Simulation summary

We ran r²SCAN+rVV10 on the etch step (*N)2(*NH)Si(NH2) + HF(g) → (*N)2SiF(NH2)···*NH2 (HF adding across the Si-N back bond (to *NH)) on β-Si3N4 (0001) slab with 6.0 surface NH2 and 6.0 surface NH per square nanometer (1.50 nm² cell) (remark: the saddle covers only part of the step) and found that its Si-F distance at the transition state (a bond that the reaction forms) is 2.25 Å, its N-H distance at the transition state (a bond that the reaction forms) is 1.03 Å, its F-H distance at the transition state (a bond that the reaction breaks) is 1.65 Å and its lower bound on the transition state's imaginary frequency is 270 cm-1.

We ran PBEsol ΔSCF on r²SCAN+rVV10 geometries on a Cl atom (bonded to Ti of the surface) of reacted TaCl5 (split into Cl4Ta (on Si and Ti) and Cl (on Ti)) on clean C54-TiSi2(001) slab (coverage 0.64 per nm²) (remark: not checked against measurements; the thin slab distorts; the surface is metastable, as it has a lower form; other products may be lower) and found that its core-level Cl 2p3/2 binding-energy shift (relative to Cl bonded to Ta in gaseous TaCl5, the mean over its unlike such atoms, after adding the adsorbate-free surface's work function) is -3.99 eV.

We ran ωB97M-V//ωB97X-D3(BJ) on RhCl3 + H2 → RhH2Cl3 (gas phase, oxidative addition) (remark: this method missed its lab check on activation energies; a ground state's spin is unsure; one step's saddle wasn't found in DFT; a far lower saddle may exist) and found that its transition-state enthalpy at 298 K (relative to the separated reactants, singlet path, step 2 of 2) is 9.5 kJ/mol.

When a single gas-phase pair of neutral Ga and Ta atoms (lowest electronic state found, spin-unrestricted) is calculated with scalar-relativistic PBE0 (remark: unlike r2SCAN's), the net number of unpaired spins (0.35 Å apart) is 0.00, the net number of unpaired spins (1.8 Å apart) is 0.00 and the net number of unpaired spins (2 Å apart) is 6.

When Na single atom on defective free-standing 1H-WSe2 monolayer with one missing W atom is calculated with r²SCAN+rVV10 (remark: this method missed its lab check), the binding energy (at its deepest site, against the free atom, positive if bound) is 2.81 eV, the energy relative to the free atom (at the transition state for passing through) is -1.56 eV, the energy relative to bulk Na (at its deepest site) is -1.67 eV, the energy relative to bulk Na (at the transition state for passing through) is -0.42 eV, the energy relative to an adatom on the pristine sheet (at its deepest site) is -2.00 eV and the energy relative to an adatom on the pristine sheet (at the transition state for passing through) is -0.75 eV.

When LiAg2Ge (Fm-3m) ((110) top surface, current in that plane and perpendicular to [1-10], single crystal with fully diffuse surfaces) is calculated with r²SCAN + a Boltzmann size-effect model (remark: not checked against measurements; its bulk resistivity comes from a calculation that missed its lab check; the phonons aren't converged), the thin-film resistivity at 295 K (5 nm thick) is 24.4 μΩ cm, the thin-film resistivity at 295 K (10 nm thick) is 19.0 μΩ cm and the thin-film resistivity at 295 K (20 nm thick) is 16.1 μΩ cm.

We ran scalar-relativistic ωB97M-V on an isolated pair of neutral F and Lu atoms (lowest electronic state found, classical scattering by the repulsive part of the potential, by centre-of-mass energy) (remark: not checked against measurements) and found that its momentum-transfer cross section (at 100 eV) is 2.88 Å², its momentum-transfer cross section (at 300 eV) is 1.78 Å², its momentum-transfer cross section (at 1000 eV) is 0.950 Å² and its momentum-transfer cross section (at 3000 eV) is 0.468 Å².

When the reaction GaCl3 → GaCl2* + Cl* at a full inhibitor layer of aniline (bound by aniline → C6H6N* + ½ H2; 2.6 per nm²) on bare Mo(110) surface (1.54 nm² cell, gas at 10 Pa) is calculated with transition-state theory on r²SCAN+rVV10 (remark: not checked against measurements; from a constrained structure, not a true saddle; the inhibitors move aside, over an unknown barrier; with estimated vibrations), the Arrhenius activation energy of the reaction from the adsorbed state (250 °C) is 0.83 eV, the log10 of the prefactor of the reaction from the adsorbed state in s⁻¹ (250 °C) is 13.1, the log10 of the rate constant of the reaction from the adsorbed state in s⁻¹ (250 °C) is 5.1, the log10 of the reverse rate constant in s⁻¹ (250 °C) is 10.0 and the log10 of the forward rate per site in s⁻¹, ignoring the reverse reaction (250 °C) is 4.2.

When a single gas-phase pair of neutral H and Cl atoms (lowest electronic state found) is calculated with scalar-relativistic r²SCAN, the highest occupied orbital energy (0.05 Å apart) is -10.58 eV, the highest occupied orbital energy (0.07 Å apart) is -10.46 eV, the highest occupied orbital energy (0.1 Å apart) is -10.33 eV, the highest occupied orbital energy (0.125 Å apart) is -10.28 eV, the highest occupied orbital energy (0.15 Å apart) is -10.25 eV and the highest occupied orbital energy (0.2 Å apart) is -10.22 eV.

When one CO molecule in OSG (SiCOH) with one methyl group per three Si atoms (modeled as Si30C10O55H30) (at one cell's lowest site, centred 3.34 Å from the nearest atom of the undisturbed glass, closest contact C to H 2.93 Å, at rest) is calculated with r²SCAN+rVV10 (remark: the glass is a bond-switching model), the Bader charge of the molecule is 0.00 e, the bond length in the molecule is 1.136 Å, the largest displacement of an atom of the glass is 0.08 Å and the strain energy of the glass is 0.00 eV.

When the reaction O-H* + Ti(OiPr)4 → O-Ti(OiPr)3* + iPrOH (first ligand exchange) on hydroxylated bixbyite In2O3(111) with 3.4 bridging OH/nm² (1.78 nm² cell) is calculated with r²SCAN+rVV10, the H-O distance at the transition state (a bond that the reaction forms) is 1.60 Å, the Ti-O distance at the transition state (a bond that the reaction forms) is 1.94 Å, the O-H distance at the transition state (a bond that the reaction breaks) is 1.01 Å, the Ti-O distance at the transition state (a bond that the reaction breaks) is 2.46 Å and the lower bound on the transition state's imaginary frequency is 64 cm-1.

When an O atom (bonded to 3 In and 1 Ga; 2.43 Å from the defect) at an O vacancy (charge 0; the missing O was bonded to 3 In and 1 Ga; nearest metals In at 1.5 Å, Ga at 1.8 Å, In at 2.6 Å, In at 2.7 Å and Ga at 3.2 Å) in amorphous InGaZnO4 of low density (5.53 g/cm³) is calculated with LAK on r²SCAN geometries (remark: such values missed their lab check; a learned potential made the glass; includes a lasting rearrangement of the glass), the quadrupole coupling C_Q of ¹⁷O is 2.24 MHz.

When the reaction TaCl5* + AlCl3* → AlCl4* + TaCl4* on the Al-terminated Al3Ta(110) surface is calculated with harmonic transition-state theory on r²SCAN+rVV10//rev-vdW-DF2 (remark: the same calculation in rev-vdW-DF2 missed its lab check on barriers; close to its periodic image, so may depend on the cell's size; the barrier may be too low, as DFT didn't follow the whole path), the log10 of the forward rate constant in s⁻¹ (200 °C, per site at unit coverages) is 3.4, the log10 of the forward rate constant in s⁻¹ (300 °C, per site at unit coverages) is 4.9 and the log10 of the forward rate constant in s⁻¹ (400 °C, per site at unit coverages) is 6.0.

We ran PBE0-D3(BJ)//ωB97X-D3(BJ) on the gas-phase dissociative electron attachment e⁻ + SiMe3(nPr) → SiMe3⁻ + nPr (remark: not checked against measurements) and found that its thermochemical threshold energy at 0 K is 2.89 eV.

We ran ωB97M-V//ωB97X-D3(BJ) on gaseous CH3OCHF (remark: not checked against measurements) and found that its adiabatic ionization energy is 6.77 eV.

When tricarbonyl(trimethylenemethane)ruthenium adsorbed on a full inhibitor layer of ethanol (bound by EtOH + OH* → C2H5O* + H2O; 5.4 per nm²) on amorphous Al2O3 film surface with an areal OH density of 7.2/nm² (1.11 nm² cell, gas at 10 Pa) is calculated with transition-state theory on rev-vdW-DF2//r²SCAN+rVV10 (remark: not checked against measurements; one patch of a glass that a learned potential made; the slab has a lower form; with estimated vibrations), the log10 of the equilibrium fractional coverage by the intact molecule, ignoring reactions (250 °C) is -9.9.

We ran scalar-relativistic r²SCAN on a single gas-phase pair of neutral Cd and Hf atoms (lowest electronic state found, spin-unrestricted) and found that its expectation value of S² (0.4 Å apart) is 6.01, its expectation value of S² (0.45 Å apart) is 6.01, its expectation value of S² (0.5 Å apart) is 6.01, its expectation value of S² (0.6 Å apart) is 12, its expectation value of S² (0.7 Å apart) is 6.02 and its expectation value of S² (0.8 Å apart) is 6.02.

When the reaction AlH2* → AlH* + H* on Al/Ni-terminated NiAl(110) is calculated with harmonic transition-state theory on RPBE//rev-vdW-DF2, the log10 of the forward rate constant in s⁻¹ (200 °C) is 12.2, the log10 of the forward rate constant in s⁻¹ (300 °C) is 12.4, the log10 of the forward rate constant in s⁻¹ (400 °C) is 12.5 and the log10 of the backward rate constant in s⁻¹ (300 °C, per site at unit coverages) is 11.5.

When an O atom (of a hydroxyl; neighbours Ga at 2.02 Å (which has 5 O), Zn at 2.19 Å (5 O), In at 2.34 Å (4 O); H at 0.973 Å; 0.97 Å from the defect) at interstitial H (charge -1; as a hydroxyl; nearest metals Zn at 2.6 Å, Ga at 2.6 Å, In at 2.8 Å, Ga at 2.9 Å and Zn at 3.3 Å) in a-InGaZnO (In:Ga:Zn = 3:2:1) is calculated with LAK ΔSCF on r²SCAN geometries (remark: a learned potential made the glass; metals trap two of the electrons, and in HSE06 such forms are almost never as stable as charge +1; includes a lasting rearrangement of the glass; without the cell's charged background, about 0.2 eV higher per unit of positive charge), the core-level O 1s binding-energy shift (relative to its element's mean in the defect-free film) is 1.14 eV.

We ran RPBE on Ti diffusion in bulk hcp Ru (remark: the same calculation in r2SCAN missed its lab check) and found that its energy of the substitutional Ti above the most stable state of Ti there is 0.00 eV and its energy of the pair of substitutional Ti and a vacancy on Ru sites above the most stable state of Ti there is 2.60 eV.

We ran HSE06//r²SCAN+rVV10 on the reaction OH(surface) + 1/2 Cl2(g) → Cl(surface) + 1/2 O2(g) + 1/2 H2(g) on hydroxylated monoclinic ZrO2(-111), with 4.5 bridging OH per nm², after replacing 1.5 OH per nm² by Cl (1.33 nm² cell) (remark: not checked against measurements) and found that its mean reaction energy (from zero up to this coverage) is 1.01 eV.

We ran r²SCAN+rVV10 on a shorted capacitor of polar (Pca21) HfO2 (001) between Mo(110) electrodes (8 cation planes thick, bcc Mo strained to fit the film, abrupt single-domain model, polarization counted from cubic fluorite, planes counted from the interface that the polarization points away from) (remark: not checked against measurements) and found that its mean cation Bader charge in cation plane 1 is 2.45 e, its mean cation Bader charge in cation plane 2 is 2.66 e, its mean cation Bader charge in cation plane 3 is 2.66 e, its mean cation Bader charge in cation plane 4 is 2.66 e, its mean cation Bader charge in cation plane 5 is 2.66 e and its mean cation Bader charge in cation plane 6 is 2.66 e.

When the reaction CuCl* + SiH3* → Cu* + SiH3Cl* on Cu(111) is calculated with r²SCAN+rVV10//rev-vdW-DF2 (remark: the same calculation in rev-vdW-DF2 missed its lab check; the saddle is only one stage's, and another may be higher; DFT didn't follow the whole path), the activation barrier from the separately adsorbed reactants is 0.67 eV.

When gaseous RuF3Cl (name: chlorotrifluororuthenium) is calculated with ωB97M-V//ωB97X-D3(BJ) (remark: not checked against measurements), the anion vertical detachment energy is 4.85 eV.